Calculated properties

wurtzite-phase Al$_{0.86}$Sc$_{0.14}$N (0001) layer between two grounded V-terminated VN (111) contacts, film thickness 8 cation layers, ordered zigzag chains of the minor cation, B1-VN constrained to the film's in-plane lattice, abrupt junctions, one domain, polarization away from the junction considered by r2SCAN+rVV10 (remark: not checked against measurements) → areal density of contacts from the film's N to the electrode's V 19.7 per nm², shortest length of contacts from the film's N to the electrode's V 2.07 Å, mean length of contacts from the film's N to the electrode's V 2.21 Å, areal density of contacts from the film's Al to the electrode's V 21.4 per nm², shortest length of contacts from the film's Al to the electrode's V 2.54 Å, mean length of contacts from the film's Al to the electrode's V 2.87 Å